Simulation summary

clean Co(0001), surface Co atom (bonded to 2 H and 9 Co; 0.1 Å above the adsorbate-free surface's top heavy atom) beside reacted H2Se (split into Se (on Co) and 2 × H (on Co)), coverage = 1.19/nm2 | PBEsol ΔSCF on r2SCAN+rVV10 geometries (remark: its lab check passed, but had no case like this; other products may be lower; about the mean of a spin-split line) | Co 2p3/2 relative binding energy (substrate line set to zero): -0.18 eV